Computed values

[r2SCAN] La₂Ni₂SnSiN₂ (space group P2₁/m), superlattice with 2/2 periodicity: formation energy per atom = -0.98 eV atom⁻¹